| formula | space group | case | theory | remark | result |
|---|---|---|---|---|---|
| AgRh3Cu6 | Pm | - | PET-OMat-S (machine-learned potential) | - | energy of formation 0.1 eV per atom |
| PtPd2 | P-3m1 | - | GGA-PBEsol | - | density of states within about 0.2 eV of the Fermi level 1.944 states/eV per atom; mean Fermi velocity 3.065 10⁵ m/s; Drude plasma energy (mean over directions) 7.344 eV; Drude plasma energy (in the basal plane) 7.435 eV; Drude plasma energy (along c) 7.160 eV; resistivity times mean free path, ρλ (mean over directions) 4.365 10⁻¹⁶ Ω m² |
| ZrIr2Ga | P4/mmm | - | r²SCAN | - | resistivity from phonons at 300 K (in the basal plane) 23.75 μΩ cm; resistivity from phonons at 300 K (along c) 5.586 μΩ cm; electron-phonon coupling constant λ 0.238; electrons' mean free path at 300 K 15.19 nm |
| Cs3RbPd2Se4 | C2 | - | PBEsol+DMFT | - | calculated band gap 1.3 eV |
| Ga2SeS | R3m | +2% biaxial strain in the (0001) plane, other dimensions held | HSE06+D3(BJ) | - | calculated band gap 1.8 eV |
| KCoTe2 | R3m | - | HSE | - | volume 26 Å³ per atom |
| CsClF2 | R-3m | - | r²SCAN | - | lowest optical phonon at the zone centre (negative if imaginary) 48.00 cm⁻¹; mean electronic relative permittivity 2.044; long-wavelength refractive index (mean over directions) 1.430; birefringence (extraordinary less ordinary index) 0.199 |
| TiIr | Cmmm | -0.75% biaxial strain in the (001) plane | GGA-PBEsol | - | density of states within about 0.2 eV of the Fermi level 0.767 states/eV per atom; mean Fermi velocity 3.778 10⁵ m/s; energy relative to the unstrained cell 2.359 meV/atom; mean in-plane stress, positive in tension -3.477 GPa |
| VIr2Zn | P4/mmm | at 4 GPa | GGA-PBEsol | - | calculated band gap 0.0 eV |
| Cd2ZnSeTe2 | P3m1 | - | PET-OMAD-S (machine-learned potential) | - | elastic constant C44 13.71 GPa; Poisson's ratio (Hill average) 0.337; longitudinal speed of sound in a polycrystal 3.415 km/s; transverse speed of sound in a polycrystal 1.693 km/s; elastic Debye temperature 182.0 K |
| BiSbV2O8 | P2 | - | GGA-PBEsol | - | static permittivity 19 |
| BaPdGeSi2 | I4mm | - | LAK | - | volume 21 Å³ per atom |
| TiPtPdZn | I-4m2 | - | HSE | - | density of states within about 0.2 eV of the Fermi level 0.111 states/eV per atom |
| Cs4Au4Se2TeS | Imm2 | on the lattice of Rb4Au4Se2TeS | HSE | without LO-TO splitting | top optical phonon 332 cm⁻¹ |
| GaAl2BP4 | P3m1 | +1.5% biaxial strain in the (0001) plane | optPBE-vdW | - | calculated smallest direct gap 0.665 eV |
| Zr2GeSnO8 | I-4 | - | HSE06+BSE | - | binding energy of the lowest direct exciton 0.576 eV; energy of the lowest bright exciton 4.921 eV; refractive index at 589 nm with excitons 2.223 |
| Hf2AuC | R3m | - | rev-vdW-DF2 | - | energy of formation -0.8 eV per atom |
| Lu2PdAg | P4/mmm | - | GGA-PBEsol | - | bulk modulus 96 GPa |
| BeAl2Te3Se | P1 | - | GGA-PBEsol | - | mean electronic relative permittivity 8.002; long-wavelength refractive index (mean over directions) 2.829 |
| ZrMoN | P4/nmm | at 8 GPa | r²SCAN | - | change in volume -2.906 % |
| Al4NSb3 | I-42m | +3% uniaxial strain along [110] | MACE-MPA-0 (machine-learned potential) | - | lowest optical phonon at the zone centre (negative if imaginary) 65.04 cm⁻¹ |
| PdTe | R-3m | - | r2SCAN+rVV10 | - | density of states within about 0.2 eV of the Fermi level 0.485 states/eV per atom; mean Fermi velocity 7.982 10⁵ m/s |
| BaO3 | Aea2 | - | GGA-PBEsol | - | bulk modulus 53 GPa |
| V3Cr2W7 | Immm | +1.2% biaxial strain in the (100) plane | HSE | - | density of states within about 0.4 eV of the Fermi level 0.411 states/eV per atom; energy relative to the unstrained cell 5.738 meV/atom; mean in-plane stress, positive in tension 5.241 GPa |
| VFe4AlSi2 | R-3m | -2.25% biaxial strain in the (10-10) plane, other dimensions held | HISS | without LO-TO splitting | top optical phonon 460 cm⁻¹ |
| LiZnAs | F-43m | on the lattice of LiZnP | r²SCAN | - | mean distance to the nearest neighbour 2.469 Å; mean distance from the As site to its 8 nearest neighbours 2.469 Å |
| Pd3RuSi8 | Pm-3m | - | r²SCAN | - | lowest optical phonon at the zone centre (negative if imaginary) 100.8 cm⁻¹ |
| Ti4RuPd | P4/mmm | -2% biaxial strain in the (001) plane | HISS | doubtful: the average over energy may be far from the value at the Fermi level itself, and can even change the other way | density of states within about 0.2 eV of the Fermi level 0.558 states/eV per atom |
| SiSn | P-4m2 | - | PBEsol+SOC | - | density of states within about 0.2 eV of the Fermi level 0.077 states/eV per atom |
| RbZnP | P-6m2 | - | MS1 | - | volume 27 Å³ per atom |
| t-HfO2 | - | -1% uniaxial strain along [110] | GGA-PBEsol | - | energy relative to the unstrained cell 1.540 meV/atom; uniaxial stress, positive in tension -4.504 GPa |
| BaSrSe2O6 | R-3 | - | HSE | - | mean electron mass 2.01 electron masses |